Calculated properties

A neutral Ga_In center (site 1 of 4) in As₄GaIn₄Sb [Imm2] (30-atom supercell) was studied in LDA, where its theoretical energy of the lowest unoccupied state relative to the highest occupied state equals 0.000 eV.